DFT results

Crystal  Case  Functional  Remark  BE(Hf 4f7/2) relative to E_vac of the surface prior to adsorption (single-line experimental calibration) [eV]
amine-functionalized monoclinic HfO2(001) bearing 3.8 bridging NH2 and 3.8 bridging OH groups per square nanometer  surface Hf atom (bonded to 5 O and N, and to N of the adsorbate; 1.2 Å below the adsorbate-free surface's top heavy atom) beside reacted Sn(NMe2)4 (turned into C8H25N4Sn (with H from the slab, on Hf and N)), coverage 0.95 per nm²  r2SCAN ΔSCF on r2SCAN+rVV10 geometries  its lab check passed, but had no case like this; the surface is metastable, as it has a lower form; its calibration, in a metal, may not carry over; other products may be lower; less sure for a transition metal in a compound  20.75